First-principles data

r2SCAN+rVV10 predicts that monoclinic Zn2AuTe3 in Cc has a volume of 28.5 Å³ per atom.